Computed values

r2SCAN+U (on a learned potential's structures, which DFT didn't relax again where its forces were small, with any size correction from that potential's own relaxations) run on iron oxide Fe₂O₃ (space group No. 12), ion: O, by: vacancy, directions: 1 (remark: here with no correction for the supercell's size) finished: migration energy for vacancy-mediated O diffusion along the most favorable pathway = 1.15 eV
r2SCAN+U (on a learned potential's structures, which DFT didn't relax again where its forces were small, with any size correction from that potential's own relaxations) run on barium cobalt oxide BaCoO₂ (space group No. 152), ion: O, by: vacancy, directions: 1 (remark: here with no correction for the supercell's size) finished: migration energy for vacancy-mediated O diffusion along the most favorable pathway = 0.61 eV